First-principles data

dielectric-dependent range-separated hybrid r²SCAN gives free-standing 2H-WSe2 monolayer with an Ru interstitial inside the layer (remark: the same atoms are lower as another defect; such values missed their lab check) a trap level Et − Ev (0/+) of 0.38 eV, a trap depth Ec − Et (0/+) of 2.19 eV, an ε(+1/0) vs. vacuum of -5.38 eV, a trap level Et − Ev (-/0) of 1.57 eV, a trap depth Ec − Et (-/0) of 1.00 eV and an ε(0/-1) vs. vacuum of -4.19 eV.
optB88-vdW//rev-vdW-DF2 gives the reaction Hf(NH3)Cp2Cl2* → Hf(NH2)Cp2Cl2* + H* on Hf/N-terminated HfN(100) (remark: this method puts whole depositions too far uphill; an adsorbate's ring lies on the surface, and has nearly left its metal) a reaction energy E_rxn, non-interacting separate adsorbates of -2.33 eV.
r²SCAN+rVV10 predicts that the reaction 1/2 O2(g) → O(surface) on initially bare ZrN(100), after adsorbing 2.4 O per nm² (0.84 nm² cell) (remark: not checked against measurements; a rebuilt layer, which a real surface needn't reach) has an average reaction energy from zero to this coverage of -3.68 eV and a ΔEr averaged over the coverage interval starting at 1.2 nm⁻² and ending at this coverage of -3.72 eV.
PBEsol gives the band of the bend of OH bonded to Si (the lower in wavenumber of 2 such; 3 modes per cell) at the reacting site before the step O-H* + O-Ru(C5H5)* → (O)2Ru* + CpH (earlier: RuCp2 binds at O-H and loses Cp as CpH) on amorphous SiO2 with a surface OH density of 4.1 nm⁻² (1.5 nm² cell) (remark: not checked against measurements; one small patch, and a learned potential made the glass; rough, from few k-points) an IR intensity per cell summed over both in-plane directions of 690 km/mol.
ωB97M-V/SMD//B3LYP-D4 predicts that the reaction Si(OH)3-OSn(OH)3 + H2O (aqueous Si–O cleavage, Sn silicate cluster model) (3 further explicit waters, in pure water, associative path) (remark: this method missed its lab check; the change with temperature is unreliable; the metal has fewer neighbors than in many solids, so may react far more easily than its film; the metal may hold too few waters; forms with a further bridge, which can be much lower, were left out) has a largest free energy barrier at 80 °C measured from the reactants or any preceding minimum of 60.0 kJ mol⁻¹, a log10 of the reaction rate per bond in 1/s from the Eyring equation for pure water at 80 °C of 4.0, a largest free energy barrier at 160 °C measured from the reactants or any preceding minimum of 62.5 kJ mol⁻¹ and a log10 of the reaction rate per bond in 1/s from the Eyring equation for pure water at 160 °C of 5.4.
ωB97M-V//ωB97X-D3(BJ) gives the gas-phase ligand exchange Rh(CH2CHCH2)3 + Al(N(CH3)2)3 → Rh(CH2CHCH2)2(N(CH3)2) + Al(CH2CHCH2)(N(CH3)2)2 (remark: not checked against measurements) a heat of reaction ΔH at 298 K of 159.0 kJ mol⁻¹, a Gibbs free energy of the products relative to the reactants at 100 °C and 1 bar of 145.6 kJ mol⁻¹, a Gibbs free energy of the products relative to the reactants at 200 °C and 1 bar of 142.8 kJ mol⁻¹, a Gibbs free energy of the products relative to the reactants at 300 °C and 1 bar of 140.0 kJ mol⁻¹ and a Gibbs free energy of the products relative to the reactants at 400 °C and 1 bar of 137.4 kJ mol⁻¹.
HSE06 gives P substituting for S in triclinic Ge4SeS3 (space group P-1) (an ordered alloy, on the 2i site with 3 Ge neighbours at a mean 2.44 Å) (remark: may be too deep; a charge may not be stable; not checked against measurements) a trap level Et − Ev (-/0) of 0.17 eV and a trap depth Ec − Et (-/0) of 1.47 eV.
HSE06 gives the complex formed by the Ga self-interstitial and Ca substituting for Ga in beta-gallium oxide (space group C2/m) (charge +1, spin 1/2, on the Ga site with 6 O at a mean 2.00 Å, about C1 symmetry, nucleus: O with 4 Ga at 1.89 to 2.11 Å, 1.89 Å from the atom with the most spin) (remark: this charge is never the stable one) a principal component of A(¹⁷O) with the smallest absolute value of -64.0 MHz, a ¹⁷O HFC principal value Aii (second largest in magnitude) of -64.2 MHz, a ¹⁷O A-tensor eigenvalue of largest magnitude of -94.1 MHz and a core-polarization contribution to the ¹⁷O isotropic hyperfine coupling constant of 7.14 MHz.
r²SCAN+rVV10//rev-vdW-DF2 gives the reaction AlI3* → AlI2* + I* on Al-terminated γ-TiAl(110) precovered with 8.8 CH3 per nm² (1.37 nm² cell) (remark: the same calculation in rev-vdW-DF2 missed its lab check on clean surfaces' barriers; the layer has a lower arrangement that the search missed; the barrier may be too high, as the path starts above the reactants' lowest state; the saddle has no imaginary mode on a rigid slab; the surface itself rearranges; the search may have missed a lower arrangement of the layer; may include a further rebuilding of the surface; the layer is metastable; the slab's lower magnetic state isn't used) an Ea,app (from the gas-phase reactant) of -0.53 eV.
DD-PBE0 on r²SCAN geometries gives interstitially incorporated Ti in amorphous Al3O3N (charge +4, Fermi level at mid-gap, mean over cells' lowest sites) (remark: not checked against measurements; a learned potential made the glass) a solution energy (atomic Ti reference) of -5.11 eV.
r²SCAN on HSE06 geometries gives Ca on Al's site next to Ga on Al's site in wurtzite AlN (space group P63mc) (charge +1, spin 1, about C1 symmetry, nucleus: Al with 4 N at 1.85 to 1.90 Å, 1.9 Å from the atom with the most spin) an aluminum-27 nuclear quadrupole coupling eQV_zz/h of 5.70 MHz and an atomic spin population (Voronoi partitioning) of -0.006 electrons.
rev-vdW-DF2 + harmonic transition-state theory predicts that S diffusion toward the bulk at the Si-terminated IrSi(011) surface (axes b < a < c, 1.3 S atoms/nm², from its most stable site on the surface to that up to 2.15 Å deep) (remark: not checked against measurements; a whole plane shifted sideways, so it may depend on the slab's size; a lower route may have been missed; the saddle leads to a state with a displaced host atom) has a lg(k/s⁻¹) at 200 °C of -32.5, a lg(k/s⁻¹) at 300 °C of -24.6 and a lg(k/s⁻¹) at 400 °C of -19.1.
r²SCAN ΔSCF on r²SCAN+rVV10 geometries gives a Co atom (in C6H5CoO; bonded to 6 C, and to 3 Cu of the surface) of the adsorbed product of the step CoCp(CO)2 → Co(C5H5)(CO)* + CO* on adsorbate-free Cu (111) facet (coverage 1.14 per nm²) (remark: its lab check passed, but had no case like this; not fully relaxed in its magnetic state; its calibration, in a metal, may not carry over; the product may have lower forms; less sure for a transition metal in a compound) a Co 2p3/2 core-level binding energy relative to EF (calibrated against one experimental peak) of 778.54 eV.
RPBE//r²SCAN+rVV10 gives the reaction AsH2C(CH3)3(g) → AsHC(CH3)3* + H* (dissociative adsorption) at the two atoms of one dimer (bare As and bare As) on clean GaAs(001)-c(4×4)β (the dimer is the middle one of its block, 1.28 nm² cell) (remark: not checked against measurements; other bonds change too) a reaction energy with the separated reactants as the zero of energy, to the product of 1.40 eV.
binary-encounter-Bethe (BEB) theory on G0W0 levels//ωB97X-D3(BJ) predicts that gaseous SiMe3(nPr) (name: trimethyl(propyl)silane) (remark: not checked against measurements) has a 12 eV total electron ionisation (EI) cross-section of 0.519 Å², a 15 eV total electron ionisation (EI) cross-section of 2.74 Å², a 20 eV total electron ionisation (EI) cross-section of 8.12 Å², a 30 eV total electron ionisation (EI) cross-section of 15.7 Å², a 50 eV total electron ionisation (EI) cross-section of 21.4 Å² and a 70 eV total electron ionisation (EI) cross-section of 22.3 Å².
r2SCAN gives Ti5Si3 (space group P63/mcm) (Mn5Si3-type structure, in shear on (01-10) along [2-1-10], other stresses relaxed) (remark: run without spin, though a magnetic state lies lower at the highest stress) a volume strain εV under 21% applied shear strain of 2.0 %, a volume strain εV under 24.5% applied shear strain of 2.7 %, a volume strain εV under 28% applied shear strain of 3.7 % and a volume strain εV under 29.8% applied shear strain of 4.4 %.
RPBE//r²SCAN+rVV10 predicts that the etch step SOCl2(g) → 2 Cl (each on 1 In) + SO (on 1 In and 1 P) (SOCl2 breaking its S-Cl bond) on adsorbate-free InP(110) (1.47 nm² cell) (remark: not checked against measurements; a lower path may exist) has a barrier height measured from the adsorbed state of 0.08 eV, an ETS relative to the separated reactants of 0.31 eV, an Ea,rev of 1.58 eV and an overall barrier height, max(Ej − Ei) for state j after state i of 0.31 eV.
optB88-vdW//rev-vdW-DF2 gives the reaction Co(CH2CHCH2)(CO)3(g) + 3/2 HCHO(g) → Co(s) + 3/2 C2H2(g) + 9/2 CO(g) + 5/2 H2(g) (remark: this method missed its lab check, putting depositions too far uphill) a ΔE_elec of reaction of 6.36 eV, a free energy of reaction, ΔGr, at 200 °C and a partial pressure of 1 bar for each gas of 1.66 eV, a free energy of reaction, ΔGr, at 300 °C and a partial pressure of 1 bar for each gas of 0.84 eV and a free energy of reaction, ΔGr, at 400 °C and a partial pressure of 1 bar for each gas of 0.01 eV.
r2SCAN gives Mn migration by the vacancy mechanism in MoP (space group P-6m2) (on Mo's site, paired with a vacancy of Mo) a manganese Bader net charge in the minimum-energy state of 0.86 e, a Mn magnetic moment in the lowest-energy configuration of 3.01 Bohr magnetons, a ground-state relaxation volume of -3.2 Å3 and a minimum Mn-P distance in the ground state of 2.43 Å.
RPBE ΔSCF on r²SCAN+rVV10 geometries predicts that a C atom (bonded to H, 2 C and Ru; one of 3 alike) of intact adsorbed (benzene)(1,3-cyclohexadiene)ruthenium on adsorbate-free Mo (110) facet (coverage 0.89 per nm²) (remark: not checked against measurements; partly dissociated, with a bond stretched by over 18%; a charge-transfer final state, so the main line may lie higher) has a core-level C 1s binding-energy shift (relative to C bonded to H, 2 C and Ru in gaseous Ru(C6H6)(chd), a weighted mean over 8 such atoms, after adding the adsorbate-free surface's work function) of -0.88 eV.
r²SCAN+rVV10 predicts that the reaction O-H* + Sn(NEtMe)4 → O-Sn(NEtMe)3* + HNEtMe (first ligand exchange) on hydroxylated rutile SnO2 (110) surface with terminal and bridging OH densities of 4.7 and 4.7 nm⁻² respectively (1.29 nm² cell) (remark: not checked against measurements; sensitive to the slab's thickness) has an energy change from the separated reactants to the separated products, at the energetically preferred site found of -1.25 eV.
HSE06 predicts that V_O–H complex near the a-ZrO2/a-SiO2 interface (0.3 Å into the amorphous ZrO2 from interface 1) (remark: one site in one model; a metastable level; the glass itself may hold the carrier; the passivant doesn't stay bonded at the defect; includes a wider rearrangement of the stack; this method missed its lab check) has a (+3/+2) charge transition level above the VBM of amorphous ZrO2 of 4.57 eV and a (+2/+1) charge transition level above the VBM of amorphous ZrO2 of 0.86 eV.
LDA + Kubo-Greenwood on PBEsol geometries predicts that Co35Ti65 (amorphous) (melt-quenched, begun with parallel moments, atoms at rest) (remark: the same calculation in PBEsol missed its lab check on glasses; a learned potential made the glass) has a spin-up residual resistivity, up being parallel to the initial moments of 310 μΩ cm and a residual resistivity of the spin channel antiparallel to the starting moments of 310 μΩ cm.
HSE06 predicts that the complex formed by H at an interstitial site and In substituting for Hf in monoclinic hafnium oxide (charge +1, spin 1/2, about C1 symmetry, nucleus: Hf with 7 O at 2.05 to 2.27 Å, 2.11 Å from the atom with the most spin) has an atomic spin population (Voronoi partitioning) of -0.007 electrons, a PAW-sphere p spin population of the atom of -0.001 electrons and an atomic d spin population ρd (PAW sphere) of -0.008 electrons.